Simulation summary

| compound | symmetry | case | theory | result |
|---|---|---|---|---|
| triclinic ordered In1.25Ga0.75O3 | P1 | biaxial ε∥ = +2%, (001) plane | PBE | longest distance from In to its first shell of neighbours 2.356 Å; strain normal to the (001) plane -2.041 % |
| orthorhombic ordered In0.25Ga0.75P0.25As0.75 | Pmm2 | [010] axis strained uniaxially by -3% | PBE | longest distance from In to its first shell of neighbours 2.628 Å; mean transverse strain 0.689 % |
| monoclinic Sc3In2AlN6 | C2/m | biaxial ε∥ = +3%, (001) plane | PBE | longest distance from In to its first shell of neighbours 2.415 Å; strain normal to the (001) plane -1.431 % |
| ScCu2InO4 | C2/m | +2% biaxial strain in the (010) plane | r2SCAN | longest distance from In to its first shell of neighbours 2.240 Å; strain normal to the (010) plane -1.661 % |
| monoclinic AuCuIn2O4 | C2/m | [100] axis strained uniaxially by -2.4% | PBEsol | longest distance from In to its first shell of neighbours 2.188 Å; mean transverse strain 1.077 % |
| orthorhombic ordered In0.5Al0.5Sb | Amm2 | - | r2SCAN | longest distance from In to its first shell of neighbours 3.298 Å |
| YSc3InN5 | Cm | -1.5% biaxial strain in the (010) plane | PBEsol | longest distance from In to its first shell of neighbours 2.368 Å; strain normal to the (010) plane 0.848 % |
| In2GaAl3N6 | Cm | -1.5% biaxial strain in the (001) plane | PBE | longest distance from In to its first shell of neighbours 2.185 Å; strain normal to the (001) plane 1.117 % |
| monoclinic In3TeSeS | Cm | under 1.5 GPa | r2SCAN+D3(BJ) | longest distance from In to its first shell of neighbours 2.814 Å; change in volume -5.863 % |
| In7AlP7As | Pm | +1% biaxial strain in the (001) plane | r2SCAN | longest distance from In to its first shell of neighbours 2.631 Å; strain normal to the (001) plane -0.557 % |
| orthorhombic InGaAlAs3 | Imm2 | [010] axis strained uniaxially by -1% | PBE | longest distance from In to its first shell of neighbours 2.642 Å; mean transverse strain 0.249 % |
| triclinic Sc2AlIn3N6 | P1 | biaxial ε∥ = -1.5%, (010) plane | PBE | longest distance from In to its first shell of neighbours 2.219 Å; strain normal to the (010) plane 1.492 % |
| monoclinic Cu3In2AlO6 | C2/m | [001] axis strained uniaxially by +1.5% | PBE | longest distance from In to its first shell of neighbours 2.217 Å; mean transverse strain -0.625 % |
| InGaAsSb | Pmm2 | -1.5% biaxial strain in the (010) plane | r2SCAN | longest distance from In to its first shell of neighbours 2.764 Å; strain normal to the (010) plane 0.955 % |
| Sc3InAl2N6 | Cm | -0.75% biaxial strain in the (001) plane | PBEsol | longest distance from In to its first shell of neighbours 2.299 Å; strain normal to the (001) plane 0.317 % |
| orthorhombic ordered InP0.25As0.5Sb0.25 | Pmm2 | biaxial ε∥ = +1.2%, (001) plane | PBEsol | longest distance from In to its first shell of neighbours 2.813 Å; strain normal to the (001) plane -1.357 % |